- Pb2SSe, sheet, +0.5% biaxial strain in its plane: PBEsol (remark: doubtful) electron affinity (EA) 3.1 eV
- IrAg [P-6m2], on the lattice of CoAg: r2SCAN electronic DOS in a window of about ±0.2 eV centered on the Fermi energy 1.141 states/eV per atom, ⟨v_F⟩ 3.298 10⁵ m/s
- CoCu2Pt3 [P3m1]: revPBE electronic DOS in a window of about ±0.2 eV centered on the Fermi energy 0.715 states/eV per atom, DOS spin polarization near E_F -41.74 %, max. atomic spin moment m_s 1.872 μB
- BaNbO6ScSr [P4/nmm], -1.2% uniaxial strain along [110]: PET-OMAD-S (machine-learned potential) V/N 13 Å³ per atom